| Formula | Space group | Case | Theory | Remark | Result |
|---|---|---|---|---|---|
| GaBAsSb | R3m | - | DFT-r2SCAN | - | N(E) within ~0.2 eV of E_F 0.337 states/eV per atom; mean Fermi velocity ⟨v_F⟩ 9.502 10⁵ m/s |
| NiAs-type FeTe | - | - | DFT-PBEsol | doubtful | N(E) within ~0.2 eV of E_F 1.438 states/eV per atom; mean Fermi velocity ⟨v_F⟩ 2.305 10⁵ m/s |
| ordered NiSi₀.₅Ge₀.₅ | Pmc2₁ | [010] axis strained uniaxially by -0.75% | DFT-PBE | - | N(E) within ~0.2 eV of E_F 0.298 states/eV per atom; ΔE vs. the undeformed cell 0.268 meV atom⁻¹; uniaxial stress (tension positive) -0.917 GPa |
| TiSTe | - | sheet, -1% in-plane biaxial strain | DFT-PBE | doubtful | N(E) within ~0.2 eV of E_F 0.433 states/eV per atom |